Simulation summary

[DFT (r2SCAN)] Bi2O2Se (I4/mmm), substitutional antimony on the selenium site (Sb_Se), substituted fraction x = 1/5 (remark: doubtful): net spin magnetization integrated over the cell = 1 Bohr magnetons, largest local magnetic moment (spin contribution) = 0.218 Bohr magnetons
[rev-vdW-DF2] RuPd4AlI2 (I4/mmm), isolated sheet, layer number N = 1: work function = 4.74 eV
[SCAN] SiGe5 (P21): mean atomic volume = 20.4 A^3/atom
[DFT (r2SCAN)] WTiO4 (Pmn21), (100) slab, film 4.3 angstroms in thickness: nearest-neighbor distance averaged over all atoms = 1.838 Å, z_max − z_min of the slab's atomic positions = 4.800 Å, shortest interatomic distance = 1.731 Å
[DFT-PBE] PdNiGe (P4/nmm), (100) slab, film 7.3 angstroms in thickness: work function = 4.57 eV
[LDA+U] VAsO5 (P-1) (remark: doubtful): me* = 3.97 m₀
[DFT (r2SCAN)] 4H-Ge, (0001) slab, H-terminated 13.4 Å slab: surface energy γ relative to the bulk crystal and gas-phase H2 = 0.287 J/m^2
[DFT-PBE] TiSn4S10, isolated sheet: EA = 5.79 eV
[hybrid DFT (HSE06)] SrMgF4 (Cmc21): computed largest spacing between adjacent energy levels near the Fermi level = 8.855 eV, computed energy gap between occupied and unoccupied states = 8.855 eV
[DFT (r2SCAN)] Al3In (I4/mmm) (remark: doubtful): density of states N(E) averaged over approximately EF ± 0.4 eV = 0.422 states/eV per atom
[DFT-PBE] BaSrTi2O6 (P4mm), neutral missing titanium atom (V_Ti) (5-fold site), supercell of 30 atoms (remark: doubtful: the moment doesn't fit the electron count, so bands are partly filled on this k-mesh): net spin magnetization integrated over the cell = 3.875 Bohr magnetons, largest local magnetic moment (spin contribution) = 0.590 Bohr magnetons
[DFT-PBE] TlBiSSe (C2/m): harmonic average of the effective mass of holes over crystal directions = 0.199 m₀, G_VRH = 20.49 GPa, Young's modulus (Voigt–Reuss–Hill average) = 52.05 GPa